Computed values

Crystal & System & Theory & Remark & Result \\
\hline
reaction cymene* → cyclo[C(CH(CH2)(CH3))CHCHC(CH3)CHCH]* + H* on Ru(10-15) & cymene: p-cymene & harmonic transition-state theory on rev-vdW-DF2 & this method missed its lab check on barriers & log10 kf(200 °C) in s⁻¹ 9.8; log10 kf(300 °C) in s⁻¹ 10.4; log10 kf(400 °C) in s⁻¹ 10.8; common logarithm of the rate constant of the back reaction in s⁻¹ per site, at 300 °C and unit coverages 5.8; log10 of the reactive sticking probability at 300 °C 0.0 \\
dissociation of adsorbed N2 into 2 adsorbed N atoms on Co/Si-terminated CoSi(100) & - & harmonic transition-state theory on r²SCAN+rVV10//rev-vdW-DF2 & the same calculation in rev-vdW-DF2 missed its lab check on barriers; the slab's lower magnetic state isn't used & log10 kf(200 °C) in s⁻¹ -15.9; log10 kf(300 °C) in s⁻¹ -11.1; log10 kf(400 °C) in s⁻¹ -7.7; log10 of the reactive sticking probability at 300 °C -17.3 \\
reaction MoHCp(CO)* → MoH(CO)* + (Cp)* on Mo(110) & - & harmonic transition-state theory on rev-vdW-DF2 & this method missed its lab check on barriers; the barrier may be too low, as DFT didn't follow the whole path; a much lower path may exist & log10 kf(200 °C) in s⁻¹ -3.9; log10 kf(300 °C) in s⁻¹ -1.1; log10 kf(400 °C) in s⁻¹ 0.8; common logarithm of the rate constant of the back reaction in s⁻¹ per site, at 300 °C and unit coverages 0.8 \\
CH3CH(CH3)OH* dissociation to CH3C(CH3)OH* + H* on CO/Rh(111) with 9.9 CO species/nm² & 1.01 nm² cell & harmonic transition-state theory on r²SCAN+rVV10//rev-vdW-DF2 & the same calculation in rev-vdW-DF2 missed its lab check on clean surfaces' barriers; the barrier may be too low, as DFT didn't follow the whole path; the slab's lower magnetic state isn't used; may be too fast, as any rise to the separated fragments isn't counted & log10 kf(200 °C) in s⁻¹ 6.5; log10 kf(300 °C) in s⁻¹ 7.7; log10 kf(400 °C) in s⁻¹ 8.5 \\